Calculated properties

We ran LDA on a coherent, periodic multilayer of rock-salt-type MgO and CaO with layers parallel to (110) (alternating 1 and 1 cation planes, zero stress) (remark: not checked against measurements) and found that its energy relative to 0.5 rock-salt MgO + 0.5 rock-salt CaO is 314.5 meV per formula unit.